Calculated properties

We ran PW6B95-D3(BJ)//ωB97X-D3(BJ) on the product-side complex Cu(acac)I···SiH2IOC(CH3)(CHC(CH3)(O)) formed in the gas-phase ligand exchange of Cu(acac)2 with SiH2I2 (doublet; acac: acetylacetonate) (remark: not checked against measurements) and found that its enthalpy at 298 K relative to the separated reactants is -81.0 kJ/mol.
When a TaBr adsorbate on Al-terminated Al3Ta(110) bearing 17.9 Ta atoms nm⁻² (A = 1.4 nm²) is calculated with rev-vdW-DF2 (remark: this method missed its lab check on clean surfaces), the formation energy (against Ta(s), HBr(g) and H2(g)) is -2.54 eV and the change in adsorption energy from the clean surface (positive if weaker) is -2.31 eV.
When the recoil ejection of Al from the surface of (0001)-oriented fluorinated α-Al2O3 with a bridging-F coverage of 15.3 nm⁻² (Al atom 2.89 Å below the topmost atom, with 6 Al-O bonds to the surface, 16.96 eV recoil along the outward surface normal, 1.37 nm² cell, 0 K, single trajectory) is calculated with r2SCAN molecular dynamics, the angle of its flight from the normal (as the AlF3 comes clear) is 0 degrees, the kinetic energy of its lateral motion (as the AlF3 comes clear) is 0.00 eV, the kinetic energy of its rotation and vibration (as the AlF3 comes clear) is 0.86 eV, the kinetic energy of the slab (as the AlF3 comes clear) is 2.81 eV and the largest displacement in the slab (as the AlF3 comes clear) is 0.68 Å.
When OOH adsorbed on the Ru(0001) surface precovered with 2.9 × 10^14 CH2CHCH2/cm² (A = 1.02 nm²) is calculated with r2SCAN+rVV10//rev-vdW-DF2 (remark: the same calculation in rev-vdW-DF2 missed its lab check on clean surfaces; an adsorbed state may be short-lived; a bond is so stretched that an adsorbate may be little more than its pieces; includes a transfer of charge that depends on the cell, and is probably overstated), the change in adsorption energy from the clean surface (positive if weaker) is 0.19 eV.